When substitutional Co on the Al sublattice at the Σ5 (310)/[001] STGB in θ-CuAl2 (Γ = 1/0.91 atoms/nm²) is calculated with DFT (r2SCAN) (remark: not checked against measurements), the minimum segregation energy over all sites, relative to a substitutional site in bulk CuAl2 (negative if bound) is -0.83 eV.